manganese aluminum silicide MnAlSi [P4/nmm], (001)-oriented surface, 5.7 Å film by HSE (remark: doubtful) → total magnetic moment per atom 1.27 μ_B/atom
magnesium scandium nitride Mg2Sc6N [Fm-3m], (111)-oriented surface, 20.9 Å film by GAM → work function 3.89 eV
intermetallic FeGa5 [I4/mcm], In_Ga (2-fold site), 1 in 20 by HSE → density of states within about 0.4 eV of the Fermi energy 0.296 states/eV per atom
vanadium selenide VSe5 [Cmcm] by r²SCAN+rVV10 → total magnetic moment per atom 0.17 μ_B/atom
lanthanum rhodium germanide La5Rh2Ge [Fmmm], Sn_Ge, 1 in 4 by HSE → density of states within about 0.4 eV of the Fermi energy 0.748 states/eV per atom
eta-Cu3OTi3, Ge_Cu (12-fold site), 1 in 12 by GGA-PBEsol (remark: doubtful: the average over energy may be far from the value at the Fermi level itself, and can even change the other way) → density of states within about 0.4 eV of the Fermi energy 0.871 states/eV per atom
Ga5InSe3Te3 [Cm] by LDA → atomic volume 27.3 A^3/atom
PdGaAl [I4mm], (100) surface, 10.0 Å film by HISS → calculated E_gap 0.00 eV
intermetallic La3Pd2CuIn3 [P31m], V_In⁰, 27-atom cell by GGA-PBEsol → density of states within about 0.4 eV of the Fermi energy 0.610 states/eV per atom
intermetallic TaTiNb2Zn12 [I4/mmm] by SevenNet-0 (machine-learned potential) → heat of formation -0.18 eV/atom
nickel boride Ni3B [Cmcm], (100)-oriented surface, 5.4 Å film by LDA → work function 5.06 eV
calcium hafnium oxide Ca2Hf3O8 [C2/m], (110)-oriented surface, 5.5 Å film by GW (G0W0 from r²SCAN) → calculated smallest direct gap 6.260 eV
intermetallic Fe5Ir [P4/mmm] by HSE → total magnetic moment per atom 2.60 μ_B/atom
rubidium yttrium indium iodide RbYIn2I6 [R3] by r²SCAN → a 8.637 Å, length of lattice vector c 22.42 Å, density 4.008 g/cc, average nearest-neighbor distance 3.179 Å, In–neighbour distance averaged over the 6 closest atoms 3.491 Å
intermetallic K3NaZn2Sn2 [Pm] by r²SCAN → a 6.502 Å, unit-cell parameter b 6.070 Å, length of lattice vector c 6.975 Å
Ta2Nb4CN5 [C2/m], (100) surface, 5.6 Å film by LDA → density of states within about 0.2 eV of the Fermi energy 0.480 states/eV per atom
calcium indium germanide CaInGe [P6_3/mmc], Ta_Ca (next to 6 Ge), 1 in 12 by HSE (remark: doubtful: it includes the strain energy of another functional's geometry) → substitution energy E_sub 3.58 eV
(10-10) intermetallic ScAgSn surface [P6_3mc], 7.9 Å film by LDA (remark: doubtful: it includes the strain energy of another functional's geometry) → E_surf 1.58 J m⁻²
intermetallic YbCo2 [Fd-3m] by HISS → density of states within about 0.4 eV of the Fermi energy 0.358 states/eV per atom, spin polarisation of the electronic states near the Fermi level -46.41 %, maximum atom-resolved spin moment 1.806 μB
zinc-blende InAs [F-43m], Hf substituting for In, 1 in 27 by r²SCAN (remark: doubtful) → substitution energy E_sub 0.19 eV
intermetallic PtAg3, slab cut parallel to the (010) plane, about 8 Å thick ({110} on the underlying cubic axes) by GGA-PBEsol → work function 4.62 eV
lutetium iron boride LuFe4B [P6/mmm] by r²SCAN → density of states within about 0.4 eV of the Fermi energy 0.478 states/eV per atom, spin polarisation of the electronic states near the Fermi level -29.32 %, maximum atom-resolved spin moment 2.766 μB
zircon-type ScVO4 [I41/amd], Ca substituting for V, 1 in 8 by HSE → ⟨d⟩ from the doped site to its 4 NNs 2.230 Å, ΔV/V (per-atom volumes) 2.905 %
cerium sulfide CeS2 [P4/nmm], (100)-oriented surface, 12.0 Å film by GGA-PBEsol → E_surf 0.45 J m⁻²